With PBEsol, we obtain for ZnIn3AsTe4 (#1) (ordered P1 structure with 50% unlike-atom pairs) an average volume per atom of 31.8 Å3/atom.